## amorphous Si3N4 with 4.3 NH2 and 4.3 NH per nm², surface N atom (bonded to 2 H and Si, and to In of the adsorbate; donating an H bond to N; 0.1 Å above the adsorbate-free surface's top heavy atom) beside reacted InMe3 (split into C2H6In (on N) and CH3 (on Si)), coverage 0.86 per nm²
r2SCAN on r2SCAN+rVV10 geometries results
remark: one small patch, and a learned potential made the glass; the surface is metastable, as it has a lower form; other products may be lower
Bader charge of N (ground state): -1.56 e
Bader charge of N (with the core hole, counting its charge): -1.42 e